First-principles data

hexagonal Ti6SeS5 (P-6m2), (0001) in-plane biaxial strain of -0.75% by PW91 => density of states within about 0.4 eV of the Fermi level 0.535 states/eV per atom
Ni5Au3 (I4/mmm), -3% biaxial strain in the (110) plane by r²SCAN => density of states within about 0.2 eV of the Fermi level 1.266 states/eV per atom, spin polarisation near the Fermi level -75.57 %, largest spin moment on one atom 0.749 μB
α-BeI2 by PBE+D3(BJ) => calculated smallest direct gap 3.985 eV
3C-SiC (F-43m) by HSE06 => calculated smallest direct gap 5.835 eV [expt.: smallest direct gap = 6.0 eV (cubic, 300 K)]
tetragonal CoMo3 (P4/mmm), same cell size and shape as Fe3Co by PBEsol => magnetic moment 0.22 μB/atom
orthorhombic ScLiBr4 (Cmmm) by PBE+D3(BJ) (remark: without LO-TO splitting) => highest zone-center phonon 303 cm-1
orthorhombic NiPtCoMn (Pmmm) by PET-OMat-S (machine-learned potential) => formation energy -0.17 eV/atom
epsilon-InSe (P-6m2), (0001)-plane biaxial strain: -2.4%, cell clamped out of plane by PET-OMAD-S+D3(BJ) (machine-learned potential) => energy relative to the unstrained cell 9.788 meV/atom, mean in-plane stress, positive in tension -2.535 GPa
monoclinic AlCuCl4 (P2/m) by r²SCAN (remark: doubtful) => hole mass (harmonic mean over directions) 4.955 m_e
orthorhombic MoAsI (Pnma) by LDA => density of states within about 0.4 eV of the Fermi level 0.604 states/eV per atom
hexagonal InLi2As (P63/mmc), at 2 GPa by PBEsol => density of states within about 0.2 eV of the Fermi level 0.393 states/eV per atom
tetragonal ordered Ga0.4Al0.6Sb (I-4m2), at 6 GPa by r²SCAN => electron effective mass 0.27 m_e